## InGeF5 [Immm, no. 71]
r²SCAN results
calculated V(dE_g/dV): 4.35 eV
calculated hydrostatic deformation potential of the lowest direct gap (dE/d ln V): 1.37 eV